Calculated properties

- CaMgSb2 [No. 59], (100) face, 10.9 Å film: hybrid DFT (HSE06) calculated band gap 0.0 eV
- GaAl3BAs5 [Imm2]: HSE12s calculated band gap 1.4 eV